Simulation summary

Formula & Case & Method & Result \\
\hline
ZrO$_2$ in the polar orthorhombic Pca2_1 phase & clamped to the polar phase's (011) plane at +1% biaxial strain, in its own lowest orientation & r²SCAN+rVV10 & Zr effective coordination number 6.7; mean interatomic distance from Zr to its bonded neighbors 2.151 angstrom; O effective coordination number 3.4; mean interatomic distance from O to its bonded neighbors 2.150 angstrom \\
tetragonal ZrO$_2$ (P42/nmc) doped with carbon on 1.56% of the anion sites, charge-balanced by oxygen vacancies on 1.56% of the O sites & stress-free, Zr32CO62 cell & r²SCAN+rVV10 & Zr effective coordination number 6.7; mean interatomic distance from Zr to its bonded neighbors 2.160 angstrom; O effective coordination number 3.4; mean interatomic distance from O to its bonded neighbors 2.160 angstrom; C effective coordination number 4.0; mean interatomic distance from C to its bonded neighbors 2.161 angstrom \\